amorphous InGaO_x (In/Ga = 2/1), In atom (bonded to 6 O; 3.79 Å from the defect) at an O vacancy holding two H (charge 0; as two H on metals; the missing O was bonded to 1 In and 2 Ga; nearest metals Ga at 1.9 Å, Ga at 2.0 Å, In at 2.5 Å, In at 3.1 Å and In at 3.3 Å) / r2SCAN meta-GGA (remark: such values missed their lab check, which had only other elements; a learned potential made the glass) / ¹¹⁵In NMR quadrupolar coupling parameter C_Q: -231 MHz / EFG tensor asymmetry: 0.77
amorphous InZnO_x (In/Zn = 5/1), In atom (neighbours O at 2.02, 2.14, 2.23 and 2.36 Å; H at 1.75 Å; nearest metal In at 3.16 Å; 1.75 Å from the defect) at an O vacancy with one H 2.1 Å away (charge -1; as H on metal; the missing O was bonded to 3 In; the metals nearest to the vacant site are In at 1.7 Å, In at 1.8 Å, In at 2.2 Å, In at 3.6 Å and In at 3.9 Å) / HSE06 on r²SCAN geometries (remark: such values missed their lab check, which had only other elements; a learned potential made the glass; the structure isn't a minimum in HSE06; metals trap two of the electrons, and in HSE06 such forms are almost never as stable as charge +1) / ¹¹⁵In NMR quadrupolar coupling parameter C_Q: -438 MHz / EFG tensor asymmetry: 0.67
amorphous In-Ga-Zn-O (In:Ga:Zn = 10:1:1), In atom (bonded to 5 O; 2.56 Å from the defect) at interstitial H (charge -1; as a hydroxyl; nearest metals Ga at 2.4 Å, In at 2.6 Å, In at 2.7 Å, In at 2.7 Å and In at 3.2 Å) / r2SCAN meta-GGA (remark: such values missed their lab check, which had only other elements; a learned potential made the glass; metals trap two of the electrons, and in HSE06 such forms are almost never as stable as charge +1; includes a lasting rearrangement of the glass) / ¹¹⁵In NMR quadrupolar coupling parameter C_Q: 203 MHz / EFG tensor asymmetry: 0.84
amorphous InZnO_x (In/Zn = 2/1), In atom (bonded to 5 O; 3.94 Å from the defect) at an O vacancy with one H 3.8 Å away (charge -1; as H on metal; the missing O was bonded to 3 In and 1 Zn; the metals nearest to the vacant site are Zn at 1.8 Å, In at 1.8 Å, In at 2.2 Å, Zn at 2.9 Å and In at 3.2 Å) / LAK on r²SCAN geometries (remark: such values missed their lab check, which had only other elements; a learned potential made the glass; it may ionize in a larger cell; metals trap two of the electrons, and in HSE06 such forms are almost never as stable as charge +1) / ¹¹⁵In NMR quadrupolar coupling parameter C_Q: 321 MHz